Within r2SCAN+rVV10, Sr3Y4S8 [C2/m] is found to have a minimum Y–S interatomic distance of 2.73 angstrom and a minimum Sr–S interatomic distance of 2.85 angstrom.